Task: estimate the HSE06 result for Bi15Zr16AsO56 in R-3m.
Answer: calculated band gap Eg 2.73 eV

Q: What does HSEsol give for orthorhombic MgP2 in Pna21?
A: The calculated band gap Eg is 1.95 eV.

Q: What does DD-RSH-CAM with spin-orbit coupling give for Cs4MgBr6 in R-3c?
A: The calculated band gap Eg is 6.96 eV.

Task: estimate the HSE06 result for tetragonal Cu4Hg8PtGa3S16 in I-4.
Answer: calculated band gap Eg 0.73 eV